{"compound": "ordered Mg₀.₃₇₅Cd₀.₆₂₅Se", "space_group": "Pm, No. 6", "system": "point defect As(Se) (site 6 of 6), 1 in 16", "method": "PBEsol+SOC", "net spin moment of the cell [μB]": 0.978, "largest spin moment on one atom [μB]": 0.253, "largest orbital moment on one atom, in size [μB]": 0.035}
{"compound": "Sr3Cu2Ge3", "space_group": "Cmcm", "system": "(010) surface, 11.4 Å film", "method": "HSE12s", "work function [eV]": 3.12}